Computed values

Formula, Space group, Case, Functional, Remark, Result
gas-phase dissociative ionization e⁻ + AsH2(NEtMe) → AsH(NEtMe)⁺ + H + 2 e⁻, -, -, PBE0-D3(BJ)//ωB97X-D3(BJ), not checked against measurements, thermochemical threshold Eth(0 K) 9.41 eV
"1,5-cyclooctadiene (cod) adlayer on Ru(0001)", -, "1.59 nm² cell, cod: 1,5-cyclooctadiene", r2SCAN+rVV10//rev-vdW-DF2, not checked against measurements; lies above a mixture of thinner and denser layers in rev-vdW-DF2, "average E_ads at 2.5 adsorbates/nm², negative for exothermic adsorption -2.17 eV"
*CH3N(CH3)CHO → *CH3N(CH3)CO + *H over Cu(111), -, -, rev-vdW-DF2, -, C-H bond length in the transition state (breaking bond) 1.57 Å; magnitude of the TS imaginary frequency with the slab atoms held fixed 947 1/cm; net QTAIM charge on the adsorbate in the transition state -0.29 e; E_ZPE(TS) − E_ZPE(IS) -0.20 eV
*CHCHCHCCHC → *CCHCHCCHC + *H over Rh(111), -, -, RPBE//rev-vdW-DF2, -, "forward barrier Ea,fwd, referenced to the adsorbed reactant 0.37 eV"
the gas-phase reaction ZnCl2(PH3) → ZnCl2 + PH3, -, -, ωB97M(2)//PBE0-D3(BJ), not checked against measurements, "bond dissociation enthalpy, ΔH_298 37.9 kJ/mol"
MoP, P-6m2, "freestanding 0.8-nm-thick (0001)-oriented thin film, 5 atomic layers, both faces Mo-terminated, with 5.5 Cl atoms/nm² adsorbed in an ordered layer on the top face, 300 K, current along [1-100]", PBEsol + non-self-consistent spin-orbit coupling on rescaled r2SCAN geometries, not checked against measurements; the adsorbed atoms are so close that they probably repel and overlap; for the clean film: functionals differ widely on its moments, ballistic conductance normalised by that of the bare film for the same transport direction 0.725
alpha-Al2O3, R-3c, "Zr at the Al position (Zr_Al), charge +1", DFT (r2SCAN), -, Zr off-centering distance d_off 0.17 Å
reactant complex of the gas-phase reaction Si(OCH3)3(CH2CH2CH3) + Si(OH)3(Si(OH)3) → Si(OCH3)2(Si(OH)3)(CH2CH2CH3) + Si(OH)3(OCH3), -, "singlet; second reactant: a molecular model of an oxygen vacancy, which is an Si-Si bond; surface modeled: silica", r2SCAN-D4//ωB97X-D3(BJ), not checked against measurements, 298 K enthalpy referenced to the isolated reactants -53.3 kJ/mol